Simulation summary

Compound, Space group, Case, Functional, Remark, Result
YSc2InN4, C2/m, "Lu substituting for Sc (site 2 of 3), 1 in 12", hybrid DFT (HSE06), -, computed widest gap near the Fermi level 1.809 eV; computed gap between filled and empty levels 1.809 eV
RhPt4, -, "(110) film, about 9 Å thick ({210} on the underlying cubic axes), with Ni for the outermost Pt", DFT (PBEsol), doubtful, net moment 0.23 μB per atom
Mg3MoN3, Cmcm, -, PET-OMAD-S (machine-learned potential), without LO-TO splitting, top optical phonon 839 cm⁻¹
Ru2IrCo, P-6m2, -, HSE03, -, density of states within about 0.4 eV of the Fermi level 0.748 states/eV per atom; largest spin moment on one atom 2.173 μB
Ti₅Pt₄Pd, No. 123, "Pd_Pt⁰ (site 1 of 2), 40 atoms/cell", r²SCAN+SOC, -, density of states within about 0.4 eV of the Fermi level 1.006 states/eV per atom
AgNiO₂, -, "(100) film, ca. 10 Å thick, in the ordered crystal's own setting, outermost O sites occupied by S", DFT (PBEsol), -, mean distance to the nearest neighbour 1.952 Å; height between the outermost atoms 10.05 Å; distance from a replaced site to the nearest atom of the rest of the film 2.124 Å
Nb2CSe2, R-3m, -, r²SCAN+rVV10, -, density of states within about 0.2 eV of the Fermi level 0.208 states/eV per atom
Na2SiTeO6, R3, "Ta substituting for Te, 1 in 4", DFT (r2SCAN), doubtful: two programs disagree under PBEsol, substitution energy -4.46 eV